Computed values

A Ga atom (bonded to 4 O at 1.79 to 1.96 Å) in amorphous InGaZnO4 (defect-free, quenched sample 4) was studied in LAK on r²SCAN geometries (remark: such values missed their lab check; a learned potential made the glass), where its ⁷¹Ga QCC (C_Q) equals 26.6 MHz.